{"formula": "an O dangling bond (backed by one Ge) with added H near the interface of GeO2 on Ge(001) (model 2)", "case": "4.3 Å into the amorphous GeO2 from interface 2", "xc": "HSE06 hybrid DFT", "remark": "one site in one model; shallow levels aren't counted; a lower structure may be missing; includes a wider rearrangement of the stack", "charge state of lowest formation energy over the whole Ge band gap [e]": 0.00}